DFT results

Crystal	Space group	System	Functional	Remark	Result
CuB2C8N8	C2/m	-	r²SCAN+D3(BJ)	-	calculated band gap 1.65 eV
(110) Heusler NbCo2Al surface	Fm-3m, no. 225	6.3 Å thick	DFT-HSE06	doubtful: it includes the strain energy of another functional's geometry	surface energy γ 2.78 J/m²
(110) SnCoGe surface	F-43m, no. 216	14.5 Å thick	r²SCAN+rVV10	-	electron work function 4.68 eV
Co12NiPd3	P-6m2, no. 187	-	EAM (force field)	-	volume 11.9 A^3/atom